rhombohedral CoCu2Al4 in R-3m by hybrid DFT (HSE06) (remark: doubtful) -> volume 13.9 Å³/atom
monoclinic Zr2SOH2Br2 in Pm by DD-r2SCANH -> computed band gap 3.64 eV
orthorhombic carbon bisulfide (CS2) in Cmce by HSE06+D3 -> computed smallest direct gap 4.263 eV
monoclinic C8H4N2S2 in P21/c, at 1.5 GPa by r2SCAN+D3(BJ) -> hole mass (harmonic mean over directions) 2.107 m_e
monoclinic Lu2ScAlO6 in C2/m by vdW-DF2 -> formation energy -3.70 eV/atom
monoclinic FeCo2Ge4 in C2/m, biaxially strained by +2.4% in the (001) plane by DFT-PBEsol -> net magnetic moment 0.14 μB/atom
hexagonal manganese monoselenide (MnSe) in P63/mmc, 90° spin spiral by hybrid DFT (HSE06) (remark: doubtful: the result may owe much to the strain of another method's geometry) -> energy relative to the parallel start -158.1 meV per Mn atom
argyrodite Li6PO5Cl by HSE06+BSE -> binding energy of the lowest direct exciton 1.035 eV, energy of the lowest bright exciton 6.289 eV, onset of strong absorption (10 per μm) 6.073 eV, reflectance at 589 nm 7.238 %, refractive index at 589 nm 1.736
orthorhombic Ta2NbC3 in Cmmm by SCAN -> density of states within about 0.4 eV of the Fermi level 0.302 states/eV per atom
cubic Sr2BiTaO6 in Fm-3m by AM05 -> formation energy -2.49 eV/atom
monoclinic zirconium oxide in P21/c, sheared by +6.75% between the [100] and [010] axes by mBJ (remark: doubtful) -> hole mass (harmonic mean over directions) 2.748 m_e
trigonal TiNbC in P3m1, 25% unlike-species pairs, P3m1 ordering by hybrid DFT (HSE06) (remark: doubtful: it includes the strain energy of another functional's geometry) -> energy relative to the P-3m1 order with 12% unlike pairs 13.41 meV/atom
monoclinic Cs3RbO8 in C2 by SevenNet-l3i5 (machine-learned potential) (remark: doubtful: it relaxed to a cell whose proportions differ from the given one's by over 8%) -> formation energy -0.85 eV/atom
CeIrGa3 in I4mm by SevenNet-0 (machine-learned potential) (remark: doubtful: it relaxed to a cell whose proportions differ from the given one's by over 8%; without LO-TO splitting) -> highest zone-center phonon frequency 220 cm-1
tetragonal GeHf2C2Sn in I-4m2 by PET-MAD-S 1.6 (machine-learned potential) (remark: doubtful: it relaxed to a cell whose proportions differ from the given one's by over 8%) -> volume 19.0 Å³/atom
tetragonal GeCO4 in I-4 by hybrid DFT (HSE06) -> volume 11.1 Å³/atom